zinc-blende GeC (space group F-43m) was studied in PBEsol (remark: doubtful: it includes the strain energy of another functional's geometry), where its energy of mixing from C and Ge in the Fd-3m structure equals 432.2 meV/atom.